{"formula": "C54 RuAl₂", "case": "Ca-on-Ru substitution, 1 of 8 replaced", "xc": "HSE06 hybrid DFT", "calculated energy separation between the highest filled and lowest empty states [eV]": 0.000, "maximum local spin moment [μB]": 0.000}